We ran rev-vdW-DF2 on RuCl₂(CO) adsorbed on Ru(0001) with an N precoverage of 5.9 nm⁻² (1.02 nm² surface supercell) (remark: this method missed its lab check on clean surfaces; the layer rearranges into a higher form than its reference, and a lower one may exist) and found that its formation energy referenced to solid Ru and gas-phase CH₄, H₂O, HCl and H₂ is 0.48 eV.